Computed values

compound	space group	case	theory	energy of cleavage [J/m2]
rhombohedral SnTiZrS6	R3, No. 146	two-dimensional (2D) nanosheet, number of layers: 1	rVV10	0.4
monoclinic InSeF	C2/m, No. 12	two-dimensional (2D) nanosheet, number of layers: 1	r2SCAN+D3(BJ)	0.2
Mo2ReS5Te	Cm	sheet, 2 layers	rVV10	0.5
triclinic ordered ReSe0.5Te1.5	P-1, No. 2	two-dimensional (2D) nanosheet, number of layers: 1	rVV10	0.4